{"compound": "InGaZnO4 (amorphous, low density, 5.53 g/cm³)", "system": "In atom (bonded to 6 O at 2.05 to 2.46 Å), no defects, quench #6", "method": "HSE06 on r2SCAN geometries", "remark": "such values missed their lab check, which had only other elements; a learned potential made the glass", "C_Q(¹¹⁵In) [MHz]": 180}
{"compound": "amorphous In-Zn-O with In:Zn = 1:1", "system": "In atom (bonded to 6 O at 2.11 to 2.28 Å), no defects, quench #3", "method": "r2SCAN with semicore states", "remark": "such values missed their lab check, which had only other elements; a learned potential made the glass", "C_Q(¹¹⁵In) [MHz]": 164}
{"compound": "amorphous indium gallium zinc oxide with an atomic ratio of In:Ga:Zn = 1:3:2", "system": "In atom (bonded to 5 O at 2.08 to 2.16 Å), no defects, quench #7", "method": "r2SCAN", "remark": "such values missed their lab check, which had only other elements; a learned potential made the glass", "C_Q(¹¹⁵In) [MHz]": 259, "ηQ": 0.49}
{"compound": "amorphous In-Ga-O with In:Ga = 2:1", "system": "In atom (bonded to 6 O at 2.06 to 2.57 Å), no defects, quench #1", "method": "LAK on r2SCAN geometries", "remark": "such values missed their lab check, which had only other elements; a learned potential made the glass", "C_Q(¹¹⁵In) [MHz]": 225}
{"compound": "amorphous In-Zn-O with In:Zn = 1:3", "system": "In atom (bonded to 4 O; to 5 O without the defect; 2.45 Å from the defect) at an O vacancy (charge +2; the missing O was bonded to 4 In; nearest metals In at 2.2 Å, In at 2.5 Å, In at 2.6 Å, In at 2.6 Å and Zn at 2.9 Å)", "method": "HSE06 on r2SCAN geometries", "remark": "such values missed their lab check, which had only other elements; a learned potential made the glass", "C_Q(¹¹⁵In) [MHz]": 127}
{"compound": "amorphous indium gallium zinc oxide with an atomic ratio of In:Ga:Zn = 2:1:1", "system": "In atom (bonded to 5 O; 3.63 Å from the defect) at interstitial H (charge -1; as a hydroxyl; nearest metals Zn at 2.5 Å, Zn at 2.6 Å, Ga at 2.7 Å, In at 2.8 Å and Ga at 3.0 Å)", "method": "r2SCAN", "remark": "such values missed their lab check, which had only other elements; a learned potential made the glass; the structure isn't a minimum in HSE06; metals trap two of the electrons, and in HSE06 such forms are almost never as stable as charge +1; includes a lasting rearrangement of the glass; the sign means little, as η is near 1", "C_Q(¹¹⁵In) [MHz]": 170, "ηQ": 0.96}
{"compound": "amorphous indium gallium zinc oxide with an atomic ratio of In:Ga:Zn = 5:1:3", "system": "In atom (bonded to 6 O; 2.58 Å from the defect) at an O vacancy (charge +2; the missing O was bonded to 1 In, 1 Ga and 2 Zn; nearest metals Zn at 2.0 Å, Zn at 2.3 Å, In at 2.6 Å, Ga at 2.9 Å and Ga at 3.2 Å)", "method": "HSE06 on r2SCAN geometries", "remark": "such values missed their lab check, which had only other elements; a learned potential made the glass; includes a lasting rearrangement of the glass", "C_Q(¹¹⁵In) [MHz]": 217}
{"compound": "amorphous indium gallium zinc oxide with an atomic ratio of In:Ga:Zn = 2:1:2", "system": "In atom (with a share of the trapped electrons; neighbours O at 2.16, 2.18, 2.32 and 2.36 Å; nearest metal In at 2.90 Å; 5.51 Å from the defect) at interstitial H (charge -1; as a hydroxyl; nearest metals In at 2.6 Å, In at 2.6 Å, Zn at 2.7 Å, Zn at 2.8 Å and Zn at 3.0 Å)", "method": "r2SCAN", "remark": "such values missed their lab check, which had only other elements; a learned potential made the glass; it may ionize in a larger cell; metals trap two of the electrons, and in HSE06 such forms are almost never as stable as charge +1; includes a lasting rearrangement of the glass", "C_Q(¹¹⁵In) [MHz]": 161, "ηQ": 0.85}
{"compound": "amorphous In-Ga-O with In:Ga = 1:1", "system": "In atom (bonded to 5 O; 3.72 Å from the defect) at an O vacancy holding one H (charge -1; as H on metal; the missing O was bonded to 1 In and 2 Ga; nearest metals In at 1.5 Å, Ga at 1.7 Å, Ga at 2.7 Å, Ga at 3.5 Å and In at 3.7 Å)", "method": "HSE06 on r2SCAN geometries", "remark": "such values missed their lab check, which had only other elements; a learned potential made the glass; metals trap two of the electrons, and in HSE06 such forms are almost never as stable as charge +1", "C_Q(¹¹⁵In) [MHz]": 158}
{"compound": "amorphous indium gallium zinc oxide with an atomic ratio of In:Ga:Zn = 1:4:1", "system": "In atom (bonded to 5 O; 4.00 Å from the defect) at an O vacancy (charge 0; the missing O was bonded to 3 Ga; nearest metals Ga at 1.4 Å, Ga at 1.6 Å, Ga at 2.1 Å, Ga at 2.8 Å and Ga at 3.4 Å)", "method": "HSE06 on r2SCAN geometries", "remark": "such values missed their lab check, which had only other elements; a learned potential made the glass", "C_Q(¹¹⁵In) [MHz]": -294}
{"compound": "amorphous In-Ga-Zn oxide (In:Ga:Zn = 2:2:1)", "system": "In atom (bonded to 6 O; 3.38 Å from the defect) at interstitial H (charge -1; as a hydroxyl; nearest metals Ga at 2.3 Å, In at 2.6 Å, In at 2.7 Å, Ga at 2.7 Å and In at 2.9 Å)", "method": "r2SCAN", "remark": "such values missed their lab check, which had only other elements; a learned potential made the glass; the structure isn't a minimum in HSE06; metals trap two of the electrons, and in HSE06 such forms are almost never as stable as charge +1", "C_Q(¹¹⁵In) [MHz]": 149, "ηQ": 0.33}
{"compound": "amorphous indium gallium zinc oxide with an atomic ratio of In:Ga:Zn = 3:1:2", "system": "In atom (neighbours O at 2.07, 2.08, 2.13, 2.20, 2.30 and 2.57 Å; nearest metal Ga at 3.34 Å; 2.49 Å from the defect) at interstitial H (charge +1; as a hydroxyl; nearest metals Zn at 2.4 Å, In at 2.5 Å, In at 2.7 Å, Ga at 3.0 Å and In at 3.0 Å)", "method": "r2SCAN", "remark": "such values missed their lab check, which had only other elements; a learned potential made the glass", "C_Q(¹¹⁵In) [MHz]": -282, "ηQ": 0.85}
{"compound": "amorphous In-Ga-Zn oxide (In:Ga:Zn = 4:2:3)", "system": "In atom (bonded to 5 O; 3.64 Å from the defect) at an O vacancy holding one H (charge -1; as H on metal; the missing O was bonded to 3 In; nearest metals In at 1.4 Å, In at 2.1 Å, In at 2.3 Å, Zn at 2.9 Å and Zn at 3.3 Å)", "method": "HSE06 on r2SCAN geometries", "remark": "such values missed their lab check, which had only other elements; a learned potential made the glass; it may ionize in a larger cell; metals trap two of the electrons, and in HSE06 such forms are almost never as stable as charge +1", "C_Q(¹¹⁵In) [MHz]": -174}
{"compound": "amorphous In-Ga-Zn oxide (In:Ga:Zn = 3:2:1)", "system": "In atom (bonded to 5 O; 3.13 Å from the defect) at interstitial H (charge +1; as a hydroxyl; nearest metals In at 2.6 Å, Ga at 2.6 Å, In at 2.8 Å, In at 3.1 Å and In at 3.1 Å)", "method": "LAK on r2SCAN geometries", "remark": "such values missed their lab check, which had only other elements; a learned potential made the glass; includes a lasting rearrangement of the glass", "C_Q(¹¹⁵In) [MHz]": -205}
{"compound": "amorphous In2O3", "system": "In atom (bonded to 6 O; 3.51 Å from the defect) at interstitial H (charge +1; as a hydroxyl; nearest metals In at 2.6 Å, In at 2.6 Å, In at 2.9 Å, In at 3.0 Å and In at 3.2 Å)", "method": "r2SCAN", "remark": "such values missed their lab check, which had only other elements; a learned potential made the glass", "C_Q(¹¹⁵In) [MHz]": -135, "ηQ": 0.21}
{"compound": "amorphous indium gallium zinc oxide with an atomic ratio of In:Ga:Zn = 2:1:3", "system": "In atom (neighbours O at 1.99, 2.02, 2.12, 2.18 and 2.56 Å; nearest metal Zn at 3.20 Å; 2.36 Å from the defect) at an O vacancy (charge +2; the missing O was bonded to 1 In, 1 Ga and 2 Zn; nearest metals Zn at 2.1 Å, Zn at 2.1 Å, In at 2.4 Å, Ga at 2.6 Å and In at 3.0 Å)", "method": "HSE06 on r2SCAN geometries", "remark": "such values missed their lab check, which had only other elements; a learned potential made the glass", "C_Q(¹¹⁵In) [MHz]": -461, "ηQ": 0.32}